Computed values

r²SCAN+rVV10 gives polar orthorhombic (Pca21) ZrO2 with Sc on 18.8% of the cation sites and compensating vacancies on 4.69% of the O sites (stress-free, one quasi-random Zr26Sc6O61 cell) (remark: a more distorted form of the stress-free polar phase is lower) a crystal volume per cation-sublattice site of 33.62 Å^3 and an average polar anion displacement relative to the fluorite structure of 0.216 Å. ωB97M-V/SMD//B3LYP-D4 predicts that the aqueous cleavage of the Si-Cl bond of Si(OSiH3)(OH)2-Cl (a cluster model of SiO2 with leftover Cl) by HF (3 extra explicit H2O, [etchant] = 1 M, associative pathway) (remark: this method missed its lab check) has a ΔG‡(25 °C, largest rise from reactants or any earlier minimum) of 43.1 kJ mol⁻¹, a log10 k (Eyring, per bond, k in s⁻¹, 25 °C, 1 M etchant) of 5.3 and a dilute-limit log k at 25 °C (k = second-order Eyring rate constant per bond in M⁻¹ s⁻¹) of 5.3. optB88-vdW//r²SCAN+rVV10 gives the reaction O-H* + SiH(NMe2)3 → O-SiH(NMe2)2* + HNMe2 (SiH(NMe2)3 = tris(dimethylamino)silane) on methylated amorphous SiO2 (a model of SiOCH), with 2.8 Si-CH3 and 1.4 OH per nm² (1.45 nm² cell) (remark: not checked against measurements; one patch of a glass that a learned potential made; the gaseous product is hardly bound there; the slab may have a lower form) an energy change of reaction from isolated reactants to adsorbed products of -0.82 eV. harmonic transition-state theory on rev-vdW-DF2 gives scission of SiF$_{2}$CH$_{3}$* into SiFCH$_{3}$* and F* on the (011) face of PtSi terminated by Si (axes b < a < c) (remark: this method missed its lab check on barriers) a log10 of the rate constant of the forward reaction in s⁻¹ at 200 °C of 6.3, a log10 of the rate constant of the forward reaction in s⁻¹ at 300 °C of 7.3, a log10 of the rate constant of the forward reaction in s⁻¹ at 400 °C of 8.1 and a log10 of the reverse rate constant in s⁻¹ at 300 °C, per site at unit coverages of 7.1. a mean-field microkinetic model on optB88-vdW//rev-vdW-DF2 (worse than guessing on published processes) predicts that the thermal ALD cycle NbCl$_{5}$ → purge → SiH$_{4}$ → purge for NbSi$_{2}$ on the Si-terminated (10$\bar{1}$2) surface of NbSi$_{2}$ (doses: 10 Pa for 2 s then 100 Pa for 10 s, with 5 s purges) (remark: this model missed its lab check; some by-products' volatility is assumed; saturation is unsure, as dense layers rebuild the surface; near this end, may be a numerical spike; near this end, the outcome rests on a by-product's vapour pressure, which is very unsure) has a lower limit of the ALD temperature window (scanned from 50 to 400 °C) of 150 °C and an ALD process window, max. temperature (50–400 °C scanned) of 150 °C. ωB97M-V//ωB97X-D3(BJ) gives the gas-phase dissociative ionization e⁻ + TiCp(OMe) → TiCp⁺ + OCH3 + 2 e⁻ (remark: not checked against measurements) a 0 K thermochemical limit for the reaction of 10.40 eV. ωB97M-V/SMD//B3LYP-D4 gives the aqueous oxidation of the Si-Si bond of SiH2(OH)-SiH2PH2 (a cluster model of phosphorus-doped silicon) by H2O2 (reactants plus 3 explicit H2O, etchant conc. 1 M, multistep oxidative route) (remark: this method missed its lab check; the change with temperature is unreliable) a ΔG‡(80 °C, largest rise from reactants or any earlier minimum) of 102.4 kJ mol⁻¹ and a log10 k (Eyring, per bond, k in s⁻¹, 80 °C, 1 M etchant) of -2.3. CCSD(T)//ωB97X-D3(BJ) gives the gas-phase DEA pathway of Ca(OH)$_{2}$ with Ca(OH)⁻ as the ionic fragment and OH as the neutral fragment (remark: not checked against measurements) a 0 K thermochemical limit for the reaction of 3.86 eV. ωB97M-V/C-PCM//B3LYP-D4 gives the aqueous cleavage of the Si-F bond of Si(SiH3)3-F (a cluster model of silicon after a halogen's etch) by acid hydrolysis with H3O⁺ (3 further explicit waters, etchant at 1 mol/L, direct path with no adduct) (remark: this method missed its lab check; the change with temperature is unreliable; a structure keeps a stray imaginary mode; rough, as its top isn't a saddle; probably too high, as the hydronium must stay beside the bond) a log10 k (Eyring, per bond, k in s⁻¹, 80 °C, 1 M etchant) of -4.4 and a log10 k (Eyring, per bond, k in s⁻¹, 160 °C, 1 M etchant) of -2.9. r²SCAN+rVV10 predicts that ZrO$_{2}$ in the polar orthorhombic Pca2_1 structure with Y replacing 12.5% and Ti replacing 6.25% of the cations, charge-balanced by vacancies on 3.12% of the O sites (unstressed, disorder represented by a single Zr$_{26}$Y$_{4}$Ti$_{2}$O$_{62}$ quasirandom cell) (remark: the polar phase is strongly distorted) has a crystal volume per cation-sublattice site of 34.11 Å^3 and an average polar anion displacement relative to the fluorite structure of 0.208 Å. PBE0-D3(BJ)//ωB97X-D3(BJ) gives the gas-phase dissociative electron attachment e⁻ + NEt → H2CN⁻ + CH3 (parent molecule: ethylnitrene) (remark: not checked against measurements) a 0 K thermochemical limit for the reaction of 0.67 eV. transition-state theory on optB88-vdW//r²SCAN+rVV10 (no better than guessing on published processes) gives the initial uptake of bis(ethylcyclopentadienyl)ruthenium after the inhibitor ethanol (100 Pa; a layer with a one-molecule gap in each cell wherever it stays) on bare Co(0001) versus methylated amorphous SiO$_{2}$ (a model of SiOCH), with 2.8 Si-CH$_{3}$ and 1.4 OH per nm² (p$_{precursor}$ = 10 Pa) (remark: r2SCAN+rVV10 missed its lab check on sticking probabilities; first steps on ideal surfaces, not a film's selectivity; one patch of a glass that a learned potential made; the slab may have a lower form; this approach missed its lab check on selectivity; uptake on Co(0001) is rough; uptake on SiOCH is rough) a log10 of the uptake selectivity for Co(0001) over SiOCH (ratio of rates) at 250 °C of 3.2 and a log10 of the uptake selectivity for Co(0001) over SiOCH (ratio of rates) at 350 °C of 1.9. transition-state theory on optB88-vdW//r²SCAN+rVV10 gives H2 adsorbed on AlN(0001), with NH2 on three in four of the top Al atoms and NH3 on the rest, carrying the product of N-H* + Ru(EtCp)2 → N-Ru(EtCp)* + EtCpH (surface cell area 1.00 nm²) (remark: not checked against measurements; the polar slab has an unscreened field; the precursor's own reaction is doubtful; the reference surface relaxed to a lower form) a molecular desorption activation energy from the local Arrhenius slope at 250 °C of 0.01 eV, a base-10 logarithm of the rate constant for desorption of the intact molecule in s⁻¹ at 150 °C of 12.2, a base-10 logarithm of the rate constant for desorption of the intact molecule in s⁻¹ at 250 °C of 12.2, a base-10 logarithm of the rate constant for desorption of the intact molecule in s⁻¹ at 350 °C of 12.2 and a base-10 logarithm of the rate constant for desorption of the intact molecule in s⁻¹ at 450 °C of 12.2. LDA on r²SCAN+rVV10 geometries predicts that a ferroelectric Pca2_1 Hf$_{0.5}$Zr$_{0.5}$O$_{2}$(001) film sandwiched between W(110) electrodes under short-circuit conditions (8 cation planes thick, ordered alloy, bcc W strained to fit the film, abrupt single-domain model, polarization counted from cubic fluorite, with 1/6 O removed for each outermost cation at its top interface, polarized toward the top interface) (remark: not checked against measurements) has an internal electric field along the film normal (positive along the polarization) of 0.6 MV/cm. r²SCAN+rVV10 predicts that the reaction [C4H7O]* + Hf(NEtMe)4 → NEtMe* + [C4H7O]Hf(NEtMe)3* (Hf(NEtMe)4 = tetrakis(ethylmethylamido)hafnium) at a full inhibitor layer of butanal (bound by butanal → C4H7O* + ½ H2; 4.0 per nm²), less one molecule per cell, on clean tungsten (110) surface (surface cell area 1.48 nm²) (remark: not checked against measurements; from a constrained structure, not a true saddle) has a transition-state energy referenced to the reactants at infinite separation of 1.22 eV and an E$_{a}$ from the adsorbed state of 2.34 eV. r²SCAN+rVV10 predicts that the iridium (110) surface (remark: the program warned about an electronic state; the slab's magnetism may be an artefact) has a work function Φ of 5.05 eV.